Computed values

crystal & symmetry & theory & result \\
\hline
K2LiCu2Cl6 & C2/m & r²SCAN+U+rVV10 & absolute value of the nuclear quadrupole coupling constant of lithium 0.069 MHz; max. NQR freq. (Li) 0.035 MHz; EFG tensor eigenvalue V$_{zz}$ for Cu -3.70 ×10²¹ V/m²; EFG asymmetry parameter η at the Cu site 0.55; absolute value of the nuclear quadrupole coupling constant of copper 19.7 MHz; max. NQR freq. (Cu) 10.3 MHz \\
C7H3BaNO4 & C2/c & r²SCAN+rVV10 & absolute value of the nuclear quadrupole coupling constant of nitrogen 4.58 MHz; max. NQR freq. (N) 3.79 MHz \\
Ag3(AsF6)Br2 & C2/m & r2SCAN & absolute value of the nuclear quadrupole coupling constant of bromine 116 MHz; max. NQR freq. (Br) 59.0 MHz \\
tetragonal Ca$_{2}$MgZn$_{3}$In$_{4}$ & #115 & r2SCAN & absolute value of the nuclear quadrupole coupling constant of magnesium 3.69 MHz; max. NQR freq. (Mg) 1.11 MHz \\
hexagonal MgPtIn & #189 & r2SCAN & absolute value of the nuclear quadrupole coupling constant of indium 53.2 MHz; max. NQR freq. (In) 8.73 MHz \\
BaPdScSe3 & P21/m & r²SCAN+rVV10 & absolute value of the nuclear quadrupole coupling constant of scandium 5.40 MHz; max. NQR freq. (Sc) 1.06 MHz \\
tetragonal Nb$_{4}$NiGa & #124 & r2SCAN & absolute value of the nuclear quadrupole coupling constant of nickel 23.5 MHz; max. NQR freq. (Ni) 11.8 MHz; EFG tensor eigenvalue V$_{zz}$ for Ga 4.92 ×10²¹ V/m²; EFG asymmetry parameter η at the Ga site 0.00; absolute value of the nuclear quadrupole coupling constant of gallium 20.3 MHz; max. NQR freq. (Ga) 10.2 MHz \\
NaAlNb(PO4)3 & R3c & r2SCAN & absolute value of the nuclear quadrupole coupling constant of aluminum 0.223 MHz; max. NQR freq. (Al) 0.067 MHz; EFG tensor eigenvalue V$_{zz}$ for Nb 0.63 ×10²¹ V/m²; EFG asymmetry parameter η at the Nb site 0.00; absolute value of the nuclear quadrupole coupling constant of niobium 4.89 MHz; max. NQR freq. (Nb) 0.814 MHz \\
monoclinic La$_{2}$Co$_{2}$Ge & #15 & r2SCAN & absolute value of the nuclear quadrupole coupling constant of cobalt 12.6 MHz; max. NQR freq. (Co) 2.43 MHz; EFG tensor eigenvalue V$_{zz}$ for Ge 1.28 ×10²¹ V/m²; EFG asymmetry parameter η at the Ge site 0.41; absolute value of the nuclear quadrupole coupling constant of germanium 6.09 MHz; max. NQR freq. (Ge) 1.00 MHz \\
CaCo2Ge2 & I4/mmm & r2SCAN & absolute value of the nuclear quadrupole coupling constant of cobalt 28.2 MHz; max. NQR freq. (Co) 6.04 MHz; EFG tensor eigenvalue V$_{zz}$ for Ge 7.92 ×10²¹ V/m²; EFG asymmetry parameter η at the Ge site 0.00; absolute value of the nuclear quadrupole coupling constant of germanium 37.5 MHz; max. NQR freq. (Ge) 6.25 MHz \\
TaCo2Rh & P4/mmm & r2SCAN & absolute value of the nuclear quadrupole coupling constant of cobalt 44.8 MHz; max. NQR freq. (Co) 9.46 MHz; EFG tensor eigenvalue V$_{zz}$ for Rh -6.66 ×10²¹ V/m²; EFG asymmetry parameter η at the Rh site 0.00 \\
orthorhombic RbLaHgSe$_{3}$ & #63 & r²SCAN+rVV10 & absolute value of the nuclear quadrupole coupling constant of lanthanum 23.6 MHz; max. NQR freq. (La) 4.91 MHz \\